DFT results

compound	space group	functional	result
Y3Ag4Sn2Si2	Immm	r2SCAN meta-GGA	plasma frequency 2.92 eV; rms Fermi velocity 5.54 ×10⁵ m/s; resistivity times mean free path 35.2 ×10⁻¹⁶ Ω m²; lowest plasma frequency 1.96 eV; highest plasma frequency 3.97 eV; resistivity times mean free path along best axis 20.5 ×10⁻¹⁶ Ω m²
cubic ReTmBa2O6	Fm-3m	r2SCAN meta-GGA	plasma frequency 1.87 eV; rms Fermi velocity 2.21 ×10⁵ m/s; resistivity times mean free path 33.0 ×10⁻¹⁶ Ω m²; spin polarisation of current 100 %
orthorhombic Pt5Ti3	Ibam	r2SCAN meta-GGA	plasma frequency 2.58 eV; rms Fermi velocity 2.55 ×10⁵ m/s; resistivity times mean free path 20.9 ×10⁻¹⁶ Ω m²; lowest plasma frequency 2.27 eV; highest plasma frequency 2.91 eV; resistivity times mean free path along best axis 16.5 ×10⁻¹⁶ Ω m²
monoclinic ZnIrNi2	Cm	r2SCAN meta-GGA	plasma frequency 3.74 eV; rms Fermi velocity 2.85 ×10⁵ m/s; resistivity times mean free path 11.4 ×10⁻¹⁶ Ω m²; lowest plasma frequency 2.53 eV; highest plasma frequency 4.85 eV; resistivity times mean free path along best axis 7.48 ×10⁻¹⁶ Ω m²
Y6InSe3S2	C2/m	r2SCAN meta-GGA	plasma frequency 3.35 eV; rms Fermi velocity 4.90 ×10⁵ m/s; resistivity times mean free path 23.4 ×10⁻¹⁶ Ω m²; lowest plasma frequency 2.47 eV; highest plasma frequency 3.74 eV; resistivity times mean free path along best axis 19.5 ×10⁻¹⁶ Ω m²
tetragonal Ir2VTa	P4/mmm	r2SCAN meta-GGA	plasma frequency 4.95 eV; rms Fermi velocity 4.85 ×10⁵ m/s; resistivity times mean free path 10.6 ×10⁻¹⁶ Ω m²; lowest plasma frequency 4.56 eV; highest plasma frequency 5.13 eV; resistivity times mean free path along best axis 9.87 ×10⁻¹⁶ Ω m²
tetragonal In4RuY5	P4/mmm	r2SCAN meta-GGA	plasma frequency 3.39 eV; rms Fermi velocity 4.95 ×10⁵ m/s; resistivity times mean free path 24.9 ×10⁻¹⁶ Ω m²; lowest plasma frequency 2.89 eV; highest plasma frequency 3.61 eV; resistivity times mean free path along best axis 23.2 ×10⁻¹⁶ Ω m²
tetragonal RhNiCaGe2	I-4m2	r2SCAN meta-GGA	plasma frequency 4.30 eV; rms Fermi velocity 4.72 ×10⁵ m/s; resistivity times mean free path 13.6 ×10⁻¹⁶ Ω m²; lowest plasma frequency 4.19 eV; highest plasma frequency 4.51 eV; resistivity times mean free path along best axis 13.3 ×10⁻¹⁶ Ω m²
rhombohedral Pd3Ca2Li	R-3m	r2SCAN meta-GGA	plasma frequency 4.37 eV; rms Fermi velocity 5.89 ×10⁵ m/s; resistivity times mean free path 17.0 ×10⁻¹⁶ Ω m²; lowest plasma frequency 3.67 eV; highest plasma frequency 4.68 eV; resistivity times mean free path along best axis 15.3 ×10⁻¹⁶ Ω m²
Ba2In2As3	C2/m	r2SCAN+rVV10	plasma frequency 0.63 eV; rms Fermi velocity 2.63 ×10⁵ m/s; resistivity times mean free path 376 ×10⁻¹⁶ Ω m²; lowest plasma frequency 0.47 eV; highest plasma frequency 0.74 eV; resistivity times mean free path along best axis 278 ×10⁻¹⁶ Ω m²
orthorhombic Mo3NbTa4	Pmmm	r2SCAN meta-GGA	plasma frequency 6.73 eV; rms Fermi velocity 5.61 ×10⁵ m/s; resistivity times mean free path 6.85 ×10⁻¹⁶ Ω m²; lowest plasma frequency 5.88 eV; highest plasma frequency 7.75 eV; resistivity times mean free path along best axis 5.21 ×10⁻¹⁶ Ω m²
Th2Zn17-type Pr2Fe17	R-3m	r2SCAN meta-GGA	plasma frequency 3.13 eV; rms Fermi velocity 2.74 ×10⁵ m/s; resistivity times mean free path 19.2 ×10⁻¹⁶ Ω m²; lowest plasma frequency 3.12 eV; highest plasma frequency 3.16 eV; resistivity times mean free path along best axis 18.1 ×10⁻¹⁶ Ω m²